Calculated properties

HSE predicts that a two-dimensional crystal of PtSSe (2L, θ = 180°, Se atop Se) (remark: doubtful) has a conduction band minimum below the vacuum level of 5.1 eV.
PBE+D3 predicts that a sheet of Sb2Se2Te (two layers, turned 180°, Se over Te) (remark: doubtful) has a conduction band minimum below the vacuum level of 3.9 eV.
revTPSS predicts that a two-dimensional crystal of ScSbSe2Te (parallel-stacked bilayer, Te on top of Se) (remark: doubtful) has a conduction band minimum below the vacuum level of 3.9 eV.
r²SCAN gives a two-dimensional crystal of InS a conduction band minimum below the vacuum level of 4.3 eV.